{"compound": "baddeleyite-type hafnium oxide", "system": "pair made of a substitutional C impurity at the O site and a substitutional Si impurity at the Hf site, q = +2, 3-fold coordinated O site, host O–Hf bond lengths 2.04–2.14 Å", "method": "r2SCAN meta-GGA", "remark": "such values missed their lab check, which had only other elements; the frozen core may make Hf's shifts 10 to 20% too large", "initial-state Hf 4f core-level shift ΔE_B with respect to the perfect crystal for the atom at 2.7 Å from the defect centre [eV]": 0.23, "initial-state Hf 4f core-level shift ΔE_B with respect to the perfect crystal for the atom at 3.4 Å from the defect centre [eV]": 0.62}